| crystal | space group | system | expt. | theory | remark | ionization potential [eV] |
|---|---|---|---|---|---|---|
| BiSbTe3 | P2/m, no. 10 | isolated sheet, 2 layers | - | optB88-vdW | - | 5.04 |
| HfSSe | P-3m1, no. 164 | isolated sheet, 2 layers | - | LDA | - | 5.81 |
| wurtzite aluminium nitride | - | (10-10) surface, 8.1 Å film | AlN (P63mc): ionisation energy = 9.5 eV (air-exposed epitaxial film, unchanged after sputter and anneal, synchrotron ARUPS) | PBEsol | - | 5.71 |
| InGaSSe | - | isolated sheet | - | PBE+D3 | doubtful | 6.49 |
| SnGe | P6_3mc, no. 186 | (10-10) surface, 11.1 Å film, hydrogen-capped | - | PBE | - | 4.42 |
| Nb2O5 | Pmmn | (010) surface, 6.4 Å film | Nb2O5 (phase not stated): ionisation energy = 7.79 eV | r²SCAN+D3(BJ) | - | 6.08 |
| HfO2 | - | (100) film, about 7 Å thick | - | TPSS | - | 5.72 |
| MoSTe | P-3m1, no. 164 | isolated sheet, 1 layer | - | LDA | doubtful | 4.63 |
| La3SiI5 | P-1, no. 2 | (0 1 0) surface, 8.7 Å film | - | PBEsol+D3 | - | 4.03 |
| MgZn4S5 | I-4 | (100) surface, 8.6 Å film | - | PBEsol+D3 | - | 5.86 |
| hafnium zirconate (HfZrO4) | I-4m2, no. 119 | (1 0 0) surface, 8.0 Å film | - | PBE | - | 6.71 |
| LiNbO3-type zinc tin trioxide | R3c, no. 161 | (11-20) surface, 8.0 Å film | - | LDA | - | 7.03 |
| calcium magnesium silicide (CaMgSi) | - | (010) thin film, about 9 Å thick | - | r²SCAN+rVV10 | - | 3.43 |
| GaAlN2 | Cm, no. 8 | (0 1 0) surface, 4.8 Å film | - | HSE06@PBE | - | 6.32 |
| rock-salt rubidium bromide | - | (1 1 0) surface, 4.8 Å film | - | PBE+D3 | - | 5.69 |
| GaVC2 | P6_3mc, no. 186 | (10-10) surface, 5.7 Å film | - | PBE | - | 5.25 |
| stannic sulfide (SnS2) | - | isolated sheet | - | revTPSS | - | 6.89 |
| Mo2Te3S | Cm, no. 8 | isolated sheet, 2 layers | - | LDA | doubtful | 5.45 |
| SnGeBi4Te8 | C2/m, no. 12 | isolated sheet, 2 layers | - | rVV10 | - | 5.11 |
| Bi4S3Te3 | C2/m, no. 12 | isolated sheet, 2 layers | - | LDA | - | 5.27 |
| Li4AlTaO6 | Amm2, no. 38 | (0 1 0) surface, 5.2 Å film | - | PBE0@PBE | - | 6.82 |
| baddeleyite (zirconium(IV) oxide) | - | (0 0 1) surface, 8.0 Å film | - | PBE | - | 7.11 |
| SnSSe | C2/m, no. 12 | isolated sheet, 1 layer | - | PBE0@PBE | - | 7.01 |
| Sb3GaSeS3Te2 | - | isolated sheet | - | PBEsol | doubtful | 4.90 |